F-terminated monoclinic HfO₂(001) (7.6 bridging F/nm²), C atom (bonded to 4 F) of intact adsorbed CF4, coverage 0.95 per nm²
functional: r²SCAN ΔSCF on r²SCAN+rVV10 geometries
remark: its lab check passed, but had no case like this; one of several forms of this termination; the surface is metastable, as it has a lower form
binding energy E_b of the carbon 1s level with respect to the vacuum level of the surface without adsorbates (calibrated to one measured line): 301.40 eV

bare α-Al₂O₃ (11̄02) substrate, C atom (in C5H7O2; bonded to O and 2 C; one of 2 alike) of reacted acetylacetone (enol) (split into C5H7O2 (on Al) and H (on O)), coverage 0.82 per nm²
functional: HSE06 ΔSCF on r²SCAN+rVV10 geometries
remark: other products may be lower; less sure, as electrons probably drifted into a level that the hole pulls down
binding energy E_b of the carbon 1s level with respect to the vacuum level of the surface without adsorbates (calibrated to one measured line): 292.47 eV

α-cristobalite SiO₂(101) with 4.9 Q³ silanols/nm², C atom (in C10H10LaO3; bonded to H and 2 C; C-C 1.38 to 1.42 Å) of the adsorbed product of the step O-La(C5H5)2* + O3 → O-La(C5H5)(C5H5O3)* (earlier: LaCp3 binds at O-H and loses Cp as CpH), coverage 0.61 per nm²
functional: HSE06 ΔSCF on r²SCAN+rVV10 geometries
remark: its lab check passed, but had no case like this; the product may have lower forms; less sure, as electrons probably drifted into a level that the hole pulls down
binding energy E_b of the carbon 1s level with respect to the vacuum level of the surface without adsorbates (calibrated to one measured line): 290.08 eV